Calculated properties

## ZrNb3C3 (R3m), neutral Nb vacancy (site 2 of 3), 28-atom cell
r2SCAN results
average outward displacement of the defect's nearest neighbors: -0.006 Å
largest displacement magnitude among host-lattice atoms: 0.117 Å